Simulation summary

| Formula | Symmetry | System | Functional | Remark | Result |
|---|---|---|---|---|---|
| Rb2AlGaSe3S | P1 | - | DFT-r2SCAN | - | formation enthalpy -1.27 eV atom⁻¹ |
| barium zinc oxide BaZnO₂ | Pna2₁ | (100)-oriented surface, 9.5 Å thick film | DFT-PBEsol | - | E_vac − E_CBM 1.11 eV |
| Mg-Ga-Al compound MgGa₂Al₂ | I4/mmm | neutral v_Mg, 45-atom simulation cell | DFT-r2SCAN | - | DOS within ~0.4 eV of E_F 0.266 states/eV per atom |
| palladium bismuth phosphide Pd₈BiP₃ | Cm | - | DFT-r2SCAN | - | formation enthalpy -0.42 eV atom⁻¹ |
| Ni6In2N | Fm-3m | Sn substituting for In, 1 in 8 | PBEsol+DMFT | - | long-time d-shell moment in the paramagnet (maximum over sites) 0.071 μB; largest instantaneous d-shell magnetic moment 1.024 μB |
| AsP | R3̄m | free-standing 2D crystal, layer count 1 | vdW-DF3-opt2 | doubtful | E_vac − E_CBM 3.96 eV |
| Ti6C5F | C2/m | O substituting for C (site 2 of 3), 1 in 20 | DFT-r2SCAN | - | DOS within ~0.4 eV of E_F 0.327 states/eV per atom |
| barium tin oxide Ba₃SnO | Imma | neutral v_Ba (13-fold site), 30-atom supercell, referenced to the pure elements | DFT-HSE06 | doubtful: it includes the strain energy of another functional's geometry | formation energy E_f 2.02 eV |
| tungsten molybdenum silicide WMo₂Si₆ | Fmmm | - | SG4 | - | calculated energy band gap 0.00 eV |
| cobalt molybdenum silicide Co₂MoSi₃ | R3m | - | optB86b-vdW | doubtful: the gap is so narrow that the bands may be inverted | m_e* 1.42 mₑ |
| Y6Zn3Si2Ge | C2/m | - | DFT-PBEsol | - | B_0 75 GPa |
| LuAlB₂O₆ | R3̄ | Cl_O, substituted fraction x = 1/24 | TASK | - | total magnetization of the cell 1 μB; largest on-site spin moment 0.374 μB |
| Sr2AgGeSi2 | Fmmm | neutral Sr vacancy (next to 2 Ag, 2 Ge and 8 Si), 24-atom cell | DFT-HSE06 | - | DOS within ~0.4 eV of E_F 0.272 states/eV per atom |
| Co3Cu4 | I4mm | (100) surface, 5.0 Å film | DFT-PBEsol | - | largest on-site spin moment 1.825 μB |
| Y-Rh-Au compound Y₂Rh₃Au | R3̄m | Cd_Au, substituted fraction x = 1/4 | DFT (LDA) | doubtful: it includes the strain energy of another functional's geometry | substitution energy 0.70 eV |
| CaPd₂PAs | I4mm | - | MS1 | - | DOS within ~0.4 eV of E_F 0.397 states/eV per atom |